LaSr in P-6m2, #187, (11-20) surface plane, 3.9 Å film / DFT (PBEsol) / density of states N(E) averaged over approximately EF ± 0.2 eV 2.361 states/eV per atom
ordered In0.5Ga0.25Al0.25N in Pm, #6, neutral gallium vacancy defect, 32-atom cell / DFT (PBEsol) (remark: doubtful) / computed gap between the highest occupied and lowest unoccupied levels 0.289 eV
Ga2InSb3 in P3m1, #156, neutral antimony vacancy defect (next to 1 Ga and 3 In), 24-atom cell / DFT (PBE) (remark: doubtful: the moment doesn't fit the electron count, so bands are partly filled on this k-mesh) / M_tot per cell 0.661 Bohr magnetons / highest spin moment of any atom 0.037 Bohr magnetons
FeSb2, (001) film, about 8 Å thick, with Cr for the outermost Fe / AM05 / magnetic moment per atom 0.74 μB/atom